Computed values

Within r2SCAN meta-GGA, SrPbCdO2Br2 (Cm) is found to have an electron effective mass m* of 0.84 m_e. ZnCd$_2$Al$_3$Bi$_3$Te$_3$ (Cm) was studied in PET-MAD-S 1.6+D3(BJ) (machine-learned potential), where its formation energy equals -0.3 eV atom⁻¹.